rev-vdW-DF2 predicts that cyclo[CH<sub>2</sub>CHCHCHCHCH](ads) on Mo(321) has a shortest C–Mo bond length between adsorbate and surface of 2.27 angstrom and a d<sub>max</sub>(C-C) within the adsorbate of 1.53 angstrom.